Formula  System  Method  Work function [eV]
B2 BeCu  (110) slab, t_film = 15.1 Å  PBEsol  5.17